{"compound": "CuAg", "space_group": "P6/mmm", "method": "HSE06", "density of electronic states g(E) within roughly 0.2 eV on either side of the Fermi level [states/eV per atom]": 0.266}
{"compound": "B2 VRu", "method": "r2SCAN", "density of electronic states g(E) within roughly 0.2 eV on either side of the Fermi level [states/eV per atom]": 1.526, "average Fermi velocity [10⁵ m/s]": 3.161}